| Crystal | System | Theory | Remark | H_rel (298 K, separated reactants as zero) [kJ mol⁻¹] |
|---|---|---|---|---|
| initial complex formed between RuCl2(CO)3 and SiCl2 in the gas phase en route to the insertion product Ru(SiCl3)Cl(CO)3 | multiplicity = 1 | PW6B95-D3(BJ)//ωB97X-D3(BJ) | not checked against measurements | -136.8 |
| WHCl4···GeH3Cl product complex formed by gas-phase ligand exchange between WCl5 and GeH4 | doublet spin state | r2SCAN-D4//ωB97X-D3(BJ) | not checked against measurements; strong spin-orbit coupling is left out | 6.7 |
| encounter complex in the gas-phase protolytic reaction of Ta(OH)2F3 with H2O yielding Ta(OH)3F2 and HF | multiplicity = 1 | PW6B95-D3(BJ)//ωB97X-D3(BJ) | not checked against measurements | -69.2 |
| the reactant complex of the gas-phase protolysis Al(CH3)(NH2)Cl + NH3 → Al(NH2)2Cl + CH4 | singlet | PW6B95-D3(BJ)//ωB97X-D3(BJ) | not checked against measurements | -101.1 |
| the reactant complex of the gas-phase ligand exchange MoO2Br2 + In(CH3)3 → MoO2(CH3)Br + In(CH3)2Br | singlet | ωB97M-V//ωB97X-D3(BJ) | not checked against measurements | -25.7 |
| product complex of the gas-phase silylation Ni(tmeda)Cl2 + SiH4 → Ni(tmeda)(SiH3)Cl + HCl | triplet; tmeda: tetramethylethylenediamine | PBE0-D3(BJ)//ωB97X-D3(BJ) | not checked against measurements | 94.7 |
| product complex of the gas-phase ligand exchange SiH2I2 + Al(N(CH3)2)3 → SiHI2N(CH3)2 + AlH(N(CH3)2)2 | multiplicity = 1 | r2SCAN-D4//ωB97X-D3(BJ) | not checked against measurements | -74.8 |
| product complex of the gas-phase ligand exchange Rh(Me-amd)(CO)2 + SiH2Cl2 → RhCl(CO)2 + SiH2ClN(C(CH3)(NCH3))(CH3) | singlet; Me-amd: N,N'-dimethylacetamidinate | ωB97M-V//ωB97X-D3(BJ) | not checked against measurements | -83.0 |
| product complex of ZrCl4 + Al(N(CH3)2)3 = Zr(N(CH3)2)Cl3 + Al(N(CH3)2)2Cl (gas-phase ligand exchange) | multiplicity = 1 | ωB97M-V//ωB97X-D3(BJ) | not checked against measurements | -197.5 |
| initial complex of YCl3 with SiH(CH3)3 on the gas-phase ligand-exchange pathway to YHCl2 + SiCl(CH3)3 | multiplicity = 1 | PBE0-D3(BJ)//ωB97X-D3(BJ) | not checked against measurements | -67.4 |
| exit-channel complex of the gas-phase NbBr5 + Si2Cl6 → Nb(SiCl3)Br4 + SiBrCl3 silylation | multiplicity = 1 | PBE0-D3(BJ)//ωB97X-D3(BJ) | not checked against measurements | -8.6 |
| product complex of the gas-phase oxygen transfer Ir(hfac)(CO)2 + N2O → IrO(hfac)(CO)2 + N2 | singlet; hfac: hexafluoroacetylacetonate | PW6B95-D3(BJ)//ωB97X-D3(BJ) | not checked against measurements; spin-contaminated | 106.0 |